1. PdCoSi2 (space group Pmn21, No. 31), 2:2 superlattice: SOGGA calculated energy gap 0.0 eV